Computed values

We ran PBEsol on HSE06 geometries on Ti$_{Si}$–C$_{Si}$ in 4H-SiC (4H polytype, charge -1, spin 1/2, on the quasi-cubic site of Si and the quasi-cubic site of Si, about C1 symmetry, nucleus: Si with 4 C at 1.84 to 1.91 Å, 3.01 Å from the atom with the most spin) (remark: rough, as it's sensitive to the k-mesh; the isotropic part lacks core polarization) and found that its isotropic ²⁹Si hyperfine coupling a is -16.4 MHz and its axial ²⁹Si hyperfine coupling b (A∥ = a + 2b) is 0.15 MHz.